DFT-r2SCAN run on NiHgIn4 (space group Cmmm, No. 65), no spin finished: volume = 23.5 Å³ per atom
DFT-r2SCAN run on La2Au2In (space group P4/mbm, No. 127) finished: volume = 26.8 Å³ per atom